PET-OMat-S (machine-learned potential) gives a neutral missing As atom (next to 3 Ni) in Ba2NiAuAs2 (space group P-6m2) (pure-element reservoirs, 24-atom supercell) an E_form of 2.22 eV.

r²SCAN predicts that a Si dopant on an In site in Sc3In2AlN6 (space group P2/m) (1/4 substitution) has a substitution energy E_sub of -0.37 eV.

MACE-MPA-0 (machine-learned potential) predicts that the (110) face of Nb5Mn (space group P4/mmm) (thickness t = 9.0 Å) has a surface energy σ of 2.02 J/m².

HSE06 gives a Cr dopant on a Cu site (site 2 of 3) in gamma-CuMoO4 (1/6 substitution) (remark: doubtful: the cell isn't fully relaxed) a calculated width of the largest electronic gap close to EF of 1.546 eV, a calculated electronic gap between occupied and empty levels of 1.546 eV, a net spin magnetisation per cell of 7 Bohr magnetons and a largest on-site spin moment of 2.536 Bohr magnetons.

r²SCAN gives the (10-10) surface of HfPdIn (space group P-62m) (19.7 Å film) a mean distance to the closest neighbouring atom of 2.751 angstrom, a slab thickness d between the centres of the outermost atoms of 17.74 angstrom and a smallest interatomic separation of 2.681 angstrom.

PBEsol gives a neutral Pd vacancy in PtPd3Ga4 (space group R3) (32-atom cell) a density of states N(E) averaged over approximately EF ± 0.4 eV of 0.279 states/eV per atom.

PBEsol gives Tl2InTiCl6 (space group R-3) an a of 7.751 angstrom, a lattice constant c of 16.33 angstrom, a theoretical density of 4.599 g cm⁻³, a mean distance to the closest neighbouring atom of 2.624 angstrom and a mean interatomic distance between thallium and its 6 nearest neighbouring atoms of 3.184 angstrom.

PBEsol predicts that RuPdGa2 (space group Cmmm) has a volume per atom of 13.8 Å3/atom.

HSE06 gives Ir substituting for Pt in Ra2ScPtO6 (space group Fm-3m) (1 in 4) (remark: doubtful: it includes the strain energy of another functional's geometry) a substitution energy E_sub of -3.16 eV.

HSEsol gives V5Si3 (space group I4/mcm) a calculated VBM–CBM gap of 0.00 eV. In the lab, it shows a band gap of 0 eV (metallic, no gap).

PET-OMat-S+D3(BJ) (machine-learned potential) gives a S dopant on a Te site in Sb2Se2Te (space group R-3m) (1/7 substitution) a substitution energy E_sub of -0.29 eV.

HSE06+D3(BJ) predicts that Cl substituting for S (site 1 of 4) in TiMo3S4Se4 (space group P3m1) (1 in 16) has a density of states N(E) averaged over approximately EF ± 0.4 eV of 0.149 states/eV per atom.